gaseous [LiBr]2, name: lithium bromide dimer by ωB97X-D3(BJ) => Li–Li distance 2.641 Å, minimum Li-Br distance 2.332 Å
amorphous SiO_x (x = 1.75) in a supercell of composition Si<sub>40</sub>O<sub>70</sub>, reaction Si-Si + HF → Si-F + H-Si of one molecule with one Si-Si bond, one scissile bond of 2.29 Å chosen for a low-energy transition state, 3 O and 1 Si around the attacked Si, 3 O and 1 Si around the leaving Si at 100°, 109° and 120° to the scissile bond by r2SCAN on r2SCAN+rVV10 geometries (remark: not checked against measurements; the glass is a bond-switching model) => insertion energy of the intact molecule from the gas phase to a site beside the bond in the empty glass 0.25 eV